Calculated properties

N at the Σ27 (115)[1-10] symmetric tilt grain boundary in fcc Cu, most stable interstitial site, one solute atom per 1.00 nm²
functional: DFT-r2SCAN
remark: this method missed its lab check
solute segregation energy, referenced to an interstitial site in bulk Cu (negative values favour segregation): -0.63 eV